We ran LAK on r²SCAN geometries on a Ga atom (bonded to 4 O at 1.79 to 1.88 Å) in amorphous oxide of Ga and Zn in the atomic ratio 5:1 (non-defective cell, melt-quench realization 1) (remark: such values missed their lab check; a learned potential made the glass; the sign means little, as η is near 1) and found that its quadrupole interaction constant C_Q of the ⁷¹Ga nucleus is -15.8 MHz.

When oxygen trapped by the titanium vacancy in titanium disilicide (Fddd, #70) (O coordinated by 2 Si, vacancy formation energy included, O from H2O releasing H2, removed Ti referenced to elemental Ti) is calculated with RPBE on rescaled r²SCAN geometries (remark: not checked against measurements), the E_sol (no ZPE) is 4.13 eV and the zero-point-corrected dissolution energy (zero-point term from r²SCAN) is 3.91 eV.

When the gas-phase reaction HfCpCl3 + Si(OH)(CH3)(OSiH3)2 → Hf(OSi(CH3)(OSiH3)2)CpCl2 + HCl (second reactant: a molecular model of a silanol beside a methyl; surface modeled: a low-k organosilicate) is calculated with transition-state theory with Eckart tunneling on ωB97M-V//ωB97X-D3(BJ) (remark: not checked against measurements; overstated, as the saddle lies below the reactants), the log10 k_HPL at 100 °C (k in cm³/molecule/s) is -16.9, the log10 k_HPL at 200 °C (k in cm³/molecule/s) is -17.1, the log10 k_HPL at 300 °C (k in cm³/molecule/s) is -17.2 and the log10 k_HPL at 400 °C (k in cm³/molecule/s) is -17.3.

When a Cl atom (bonded to Mo; one of 2 alike) of intact adsorbed MoO2Cl2 on AlN(0001) surface with 3/4 of the topmost Al atoms terminated by NH2 and the remaining 1/4 by NH3 (surface coverage 1.00 nm⁻²) is calculated with PBEsol ΔSCF on r²SCAN+rVV10 geometries (remark: not checked against measurements; the slab has an unscreened polarization field; less sure, as electrons probably drifted into a level that the hole pulls down), the ΔEB(Cl 2p3/2) relative to Mo-bonded Cl in MoO2Cl2 gas is -3.69 eV.

When the point defect Mo_i in diamond cubic silicon (Fd-3m, #227) (total spin moment of 1 μB in the +1 charge state and 0 μB in the 0 charge state) is calculated with HISS (remark: such values missed their lab check), the vertical optical emission energy, conduction band to defect, charge +1 before capture is 0.80 eV, the vertical absorption energy for exciting an electron from the defect at charge 0 to the conduction band is 0.99 eV, the photon energy of vertical emission on hole capture at charge 0, if radiative is 0.42 eV and the optical ionization energy (vertical) for hole detrapping from charge +1 is 0.62 eV.

We ran DFT (r2SCAN) on O_i near the interfaces of the HfO2/SiO2/Si(001) stack (1.1 Å inside amorphous SiO2 from interface 1 between SiO2 and the upper (001) surface of Si, coordinated by 2 Si (q = 0) or 2 Si (q = -2)) (remark: one site in one model; shallow levels aren't counted; the defect moves or rebonds away from this site; its depth differs with its charge) and found that its energetically favored charge state with EF at the VBM of silicon is 0.00 e and its thermodynamically stable charge state for EF at the Si CBM is -2 e.

When the electron-induced heterolytic cleavage SnCl(OH)2 → Sn(OH)2⁺ + Cl⁻ in the gas phase is calculated with ωB97M-V//ωB97X-D3(BJ) (remark: not checked against measurements), the thermodynamic threshold (T = 0 K) is 7.70 eV.

When polar orthorhombic ZrO2 (space group 29) with a cation-site Te fraction of 3.12% (zero stress, single Zr31TeO64 SQS, single domain, axis 1 ∥ long axis, axis 3 ∥ P (fluorite reference)) is calculated with r²SCAN+rVV10 (remark: not checked against measurements), the second-order elastic constant C11 is 369 GPa, the second-order elastic constant C22 is 377 GPa, the second-order elastic constant C33 is 365 GPa, the second-order elastic constant C23 is 124 GPa, the second-order elastic constant C13 is 110 GPa and the second-order elastic constant C12 is 146 GPa.